- CdAs2 in I4_122, -1% equibiaxial strain in (001): r2SCAN theoretical band gap 0.55 eV; vs lab value: unstrained CdAs2 (tetragonal, I4122): band gap = 1.0 eV
- NbMo3Se8 in P-6m2: r2SCAN+D3(BJ) lowest optical phonon at the zone centre (negative if imaginary) 17.35 cm⁻¹